DFT results

Task: estimate the TASK result for AgAuSnO₂ (C2/c, no. 15).
Answer: theoretical band gap 1.49 eV

Task: estimate the rigid-ion Morse (force field) result for ordered Ba₀.₇₅Sr₀.₂₅NiO₂ (Imm2, no. 44) ([001] axis strained uniaxially by +1%) (remark: doubtful: it relaxed to a cell whose proportions differ from the given one's by over 8%).
Answer: average volume per atom 16.8 Å3/atom